First-principles data

Formula	System	Method	Highest stable charge [e]	Lowest stable charge [e]
cubic ZnSe	palladium atom occupying a zinc lattice site	r²SCAN with HSE06 band edges	1	-1